At the rev-vdW-DF2 level, ordered GaTe0.5Se0.5 [P-3m1] shows a formation energy of -0.4 eV/atom.
At the GW (G0W0@HSE06) level, BClBrI [P21/m] (-1% biaxial strain in the (010) plane) shows a theoretical smallest direct gap of 6.714 eV.
At the DFT-LDA level, C8H10BrNO [P-1] shows an electron effective mass of 3.35 m_e.
At the MACE-MPA-0+D3(BJ) (machine-learned potential) level, HgCd4Se2Te3 [R3m] (remark: without LO-TO splitting) shows a highest zone-center phonon of 177 cm-1.
According to HSE06 hybrid DFT, In5AlP4As2 [P3m1] (biaxially strained by +3% in the (11-20) plane) has a theoretical smallest direct gap of 0.516 eV, an energy relative to the unstrained cell of 19.13 meV/atom and a mean in-plane stress, positive in tension of 3.865 GPa.
At the r2SCAN meta-GGA level, Ga3Al3Sb2PAs3 [Cm] (uniaxial [100] strain of -1.5%) shows a theoretical band gap of 1.0 eV.
At the mBJ level, chalcopyrite CuAlS2 ([100], [001] shear strain component = +6.75%) shows a hole mass (harmonic mean over directions) of 1.628 m_e. As measured, unstrained CuAlS2 (I-42d) has a hole mass of 1.1 m_e (single crystal, heavy holes, topmost valence band V1, from exciton translation mass 1.0-1.3, exciton reflectivity analysis).
According to r²SCAN-L, CsK2InBr4 [I4/mmm] has an electron effective mass of 0.54 m_e.